Simulation summary

GGA-PBEsol run on Bi2PdPt2 in No. 166, +2% (0001) biaxial strain, out-of-plane dimension fixed finished: density of states within about 0.2 eV of the Fermi energy = 0.451 states/eV per atom, E(ε) − E(0) = 13.97 meV/atom, direction-averaged in-plane stress σip (positive for tension) = 5.050 GPa
rSCAN run on Nb5Pb3 in No. 65 finished: density of states within about 0.2 eV of the Fermi energy = 0.658 states/eV per atom
vdW-DF-C09 run on Nb2PtS4Se2 in No. 12 finished: density of states within about 0.2 eV of the Fermi energy = 0.185 states/eV per atom
GGA-PBEsol run on Ga4InP2Sb3 in No. 160, under 1 GPa finished: density of states within about 0.2 eV of the Fermi energy = 0.032 states/eV per atom
WC run on Au8CrZr in No. 83 finished: density of states within about 0.2 eV of the Fermi energy = 0.407 states/eV per atom, largest local spin magnetic moment μ_spin = 3.540 μ_B
r²SCAN run on NiV5 in No. 65, under 4.5 GPa finished: density of states within about 0.2 eV of the Fermi energy = 1.144 states/eV per atom
MS2 run on orthorhombic ruthenium diboride finished: density of states within about 0.2 eV of the Fermi energy = 0.184 states/eV per atom
HSE run on Ta3MoCo2 in Fmm2 finished: density of states within about 0.2 eV of the Fermi energy = 0.582 states/eV per atom
HSE run on GeNbNi in No. 129, fixed ZrNiGe cell finished: density of states within about 0.2 eV of the Fermi energy = 0.496 states/eV per atom
r²SCAN+D3(BJ) run on BePbSb2 in No. 122, +2% (100) biaxial strain, out-of-plane dimension fixed finished: density of states within about 0.2 eV of the Fermi energy = 0.101 states/eV per atom, E(ε) − E(0) = 7.453 meV/atom, direction-averaged in-plane stress σip (positive for tension) = 2.010 GPa
HSE run on InRhRuSn in No. 216 finished: density of states within about 0.2 eV of the Fermi energy = 0.343 states/eV per atom, mean carrier speed at the Fermi energy = 4.696 10⁵ m/s, Voigt–Reuss–Hill shear modulus = 63.58 GPa, isotropic Young's modulus in the Voigt–Reuss–Hill (VRH) scheme = 171.1 GPa, C11 = 265.5 GPa, C12 = 144.4 GPa
r²SCAN+rVV10 run on CrW5 in No. 123 finished: density of states within about 0.2 eV of the Fermi energy = 0.467 states/eV per atom
r²SCAN run on HfMgPtZn in No. 216, +1.5% equibiaxial strain in (001) finished: density of states within about 0.2 eV of the Fermi energy = 0.426 states/eV per atom, mean carrier speed at the Fermi energy = 4.501 10⁵ m/s, E(ε) − E(0) = 2.568 meV/atom, direction-averaged in-plane stress σip (positive for tension) = 1.785 GPa
WC run on NY2 in No. 164 finished: density of states within about 0.2 eV of the Fermi energy = 1.107 states/eV per atom, mean carrier speed at the Fermi energy = 2.594 10⁵ m/s
LDA run on Al4Pb in No. 87 finished: density of states within about 0.2 eV of the Fermi energy = 0.450 states/eV per atom
r²SCAN+D3(BJ) run on OSc3W in No. 221 finished: density of states within about 0.2 eV of the Fermi energy = 0.503 states/eV per atom